[PBEsol on HSE06 geometries] aluminum nitride (AlN), point defect Os_Al, charge -1, spin 1, about C3v symmetry, nucleus: N with 3 Al at 1.82 to 1.85 Å and 1 Os at 2.12 Å, 2.12 Å from the atom with the most spin, mean of 3 alike: ¹⁴N isotropic hyperfine coupling constant = 1.45 MHz, ¹⁴N anisotropic hyperfine constant b (A∥ = a + 2b) = -1.58 MHz, CQ(¹⁴N) = 1.41 MHz, Voronoi spin population of the atom = 0.137 electrons
[r²SCAN on HSE06 geometries] wurtzite GaN (space group P63mc), Be on Ga's site next to a vacancy of N, charge +1, spin 1/2, about C3v symmetry, nucleus: N with 4 Ga at 1.91 to 1.97 Å, 1.91 Å from the atom with the most spin, mean of 3 alike (remark: this charge is never the stable one; in a test radical the isotropic part was over 25% off the all-electron value): ¹⁴N isotropic hyperfine coupling constant = 8.37 MHz, ¹⁴N anisotropic hyperfine constant b (A∥ = a + 2b) = 2.14 MHz
[HSE06 hybrid DFT] hexagonal boron nitride, C_B–Mg_B, at the measured lattice, charge +1, spin 1/2, about C1 symmetry, nucleus: N with 3 B at 1.45 to 1.46 Å, 2.41 Å from the atom with the most spin: ¹⁴N isotropic hyperfine coupling constant = 7.39 MHz, ¹⁴N anisotropic hyperfine constant b (A∥ = a + 2b) = 2.36 MHz, Voronoi spin population of the atom = 0.037 electrons, net s-electron spin within the atom's projector augmented-wave sphere = 0.003 electrons, net p-electron spin within the atom's projector augmented-wave sphere = 0.029 electrons